{"formula": "(110) OsRuAl4 surface", "sg": "C2/m, no. 12", "case": "5.9 Å thick film", "xc": "LDA", "remark": "doubtful: it includes the strain energy of another functional's geometry", "surface energy [J/m²]": 2.62}
{"formula": "brookite (TiO2)", "case": "(010) surface, 13.8 Å thick film", "xc": "PBEsol", "mean distance to the nearest neighbour [Å]": 1.862, "distance between the film's outermost nuclei [Å]": 13.36, "shortest distance between two atoms [Å]": 1.781}
{"formula": "Pt4SSe7", "case": "substitutional Fe on the Pt site (Fe_Pt) (site 1 of 3) in a sheet, 1 of 8 replaced", "xc": "PBE", "substitution energy [eV]": 0.86}
{"formula": "SnGeSe2", "sg": "Pmc21, no. 26", "case": "two-dimensional crystal, 3L", "xc": "HSE06@PBE", "calculated band gap [eV]": 0.97}
{"formula": "fluorite-type NiSi2", "case": "substitutional As on the Si site (As_Si), 1 of 16 replaced", "xc": "PBE", "lattice constant a [Å]": 5.478, "mean distance from the doped site to its 4 nearest neighbours [Å]": 2.428, "change in volume per atom [%]": 1.857}
{"formula": "(110) Fe2PtNi surface", "sg": "Pmmm, no. 47", "case": "4.2 Å thick film", "xc": "LDA", "work function [eV]": 5.26}
{"formula": "Ba2PdO3", "case": "slab model of the (100) surface, approximately 10 Å thick", "xc": "r²SCAN", "density of states within about 0.2 eV of the Fermi level [states/eV per atom]": 0.252}
{"formula": "W2SSe3", "sg": "P3m1, no. 156", "case": "substitutional Sb on the Se site (Sb_Se) (site 2 of 3), 1 of 12 replaced", "xc": "HSE06", "remark": "doubtful", "net spin moment of the cell [μB]": 0.500, "largest spin moment on one atom [μB]": 0.066}